Computed values

formula; space group; theory; result
C3HfTi2; I4/mmm; PBE; bulk modulus K 240 GPa
GeO6Si2; C2; PBEsol; "wavenumber of the lowest-lying optical phonon at the Brillouin zone centre (negative if imaginary) 119.9 cm^-1; average high-frequency dielectric constant 2.676; n_avg (long-wavelength limit, mean over directions) 1.636"